Computed values

Compound, Symmetry, Functional, Absolute value of the nuclear quadrupole coupling constant of bismuth [MHz], Highest pure quadrupole resonance frequency of bismuth [MHz]
Bi2Gd2O7, Fd-3m, r²SCAN, 233, 38.8